DFT results

compound  case  functional  remark  base-10 logarithm of the reaction probability per incident gas molecule at 300 °C, if not blocked by the layer
dissociation of adsorbed Si₂H₆ into adsorbed SiH₃SiH₂ and H on O-precovered Ru(101̄5) (8.9 O atoms per nm²)  1.35 nm² cell  harmonic transition-state theory on optB88-vdW//rev-vdW-DF2  the same calculation in rev-vdW-DF2 missed its lab check on clean surfaces' barriers; the search may have missed a lower arrangement of the layer; the barrier may be too low, as DFT didn't follow the whole path  0.0
the reaction (CH3)3CNH2* → CH3C(CH2)(CH3)NH2* + H* on Mo(110) precovered with 10.7 CO per nm²  1.12 nm² cell  harmonic transition-state theory on optB88-vdW//rev-vdW-DF2  the same calculation in rev-vdW-DF2 missed its lab check on clean surfaces' barriers; any barrier to entering the layer is left out; may be too fast, as any rise to the separated fragments isn't counted  -10.0
HCOOH* → HCOO* + H* on Rh(211) at an hfac precoverage of 1.7 nm⁻²  1.78 nm² cell, hfac: hexafluoroacetylacetonate  harmonic transition-state theory on rev-vdW-DF2  this method missed its lab check on clean surfaces' barriers; the layer has a lower arrangement that the search missed; the search may have missed a lower arrangement of the layer; any barrier to entering the layer is left out  0.0
elementary step CH₃CH(CH₃)OH* → CH₃CH(CH₂)OH* + H* on Ir(111) precovered with 1.9 cyclopentadienyl groups per nm²  1.61 nm² cell  harmonic transition-state theory on RPBE//rev-vdW-DF2  the layer has a lower arrangement that the search missed; may be too fast, as any rise to the separated fragments isn't counted  -17.3